Computed values

DFT (r2SCAN) predicts that Ba₃Nb₂O₉Sn (space group P3̄m1) has a mh (∥ ab) of 0.60 mₑ and a c-axis hole effective mass of 0.57 mₑ.